Simulation summary

Compound	Symmetry	System	Theory	Remark	Result
monoclinic ZrO2	P21/c	Re on Zr's site, net spin 2 μB at charge -1 and 1 μB at charge -2, in a metastable form at charge -1	r2SCAN	one charge is never the lowest (negative U); the spin is unsure; such energies were too low in their lab check	vertical optical ionization energy, electron to the conduction band, initial charge state -2 1.04 eV
4H-SiC	-	boron interstitial defect, total magnetic moment 1 μB for q = 0 and 0 μB for q = -1	HISS	one charge is never the lowest (negative U); such values missed their lab check	vertical optical ionization energy, electron to the conduction band, initial charge state -1 1.90 eV; vertical emission energy for radiative capture of a hole by the defect in charge state -1 1.78 eV
monoclinic HfO2	-	complex of scandium substituting for hafnium and a hydrogen interstitial defect, total magnetic moment 1 μB for q = +1 and 0 μB for q = 0	HSE06	the host also self-traps holes; such energies were too low in their lab check	vertical absorption energy for exciting a valence band electron to the defect at charge +1 1.61 eV
beta-Si3N4	-	complex of phosphorus substituting for silicon and a hydrogen interstitial defect, net spin moment: 0 μB for charge +2, 1 μB for charge +1, metastable defect configuration for charge +1	HSE06	one charge is never the lowest (negative U); the pair isn't bound at some charges; such energies were too low in their lab check	vertical optical ionization energy, electron to the conduction band, initial charge state +1 3.52 eV; vertical emission energy for radiative capture of a hole by the defect in charge state +1 2.24 eV
quartz (SiO2)	P3221, trigonal	missing silicon atom, net spin moment: 0 μB for charge 0, 1 μB for charge -1, metastable defect configuration for charge -1	DD-r2SCAN	a lower electronic state was found; one charge is never the lowest (negative U); such values missed their lab check	vertical optical ionization energy, electron to the conduction band, initial charge state -1 9.13 eV; vertical emission energy for radiative capture of a hole by the defect in charge state -1 1.45 eV
alpha-Al2O3	-	rhodium substituting for aluminum, total magnetic moment 1 μB for q = -3 and 0 μB for q = -4	r2SCAN	one charge is never the lowest (negative U); an unsure charge correction; such energies were too low in their lab check	vertical optical ionization energy, electron to the conduction band, initial charge state -4 2.28 eV; vertical emission energy for radiative capture of a hole by the defect in charge state -4 4.87 eV
InGaZnO4	P2/m, monoclinic	indium–oxygen divacancy, in the cation-ordered cell, at the In site with 6 O nearest neighbours (average bond 2.19 Å) and the O site with 3 In and 1 Zn nearest neighbours (average bond 2.12 Å), spin moment 1 μB for charge +2 and 2 μB for charge +1, with the charge-+1 state metastable	DD-r2SCAN	one charge is never the lowest (negative U); such values missed their lab check	vertical optical ionization energy, electron to the conduction band, initial charge state +1 1.61 eV; vertical emission energy for radiative capture of a hole by the defect in charge state +1 2.47 eV
β-Ga2O3	C2/m	C on O's site, on the O site with 3 Ga neighbours at a mean 1.87 Å, net spin 1 μB at charge +5 and 0 μB at charge +4	HSE06	it has rearranged away from the named sites; the same atoms are lower as another defect; an unsure charge correction; the host also self-traps holes; such energies were too low in their lab check	vertical absorption energy for exciting a valence band electron to the defect at charge +5 2.81 eV